CH2N4 [P1, no. 1] by r2SCAN+rVV10 -> stiffness matrix element C44 18.8 GPa, stiffness matrix element C55 10.4 GPa, stiffness matrix element C66 11.0 GPa, stiffness matrix element C14 -4.3 GPa, stiffness matrix element C15 -2.1 GPa, stiffness matrix element C16 0.5 GPa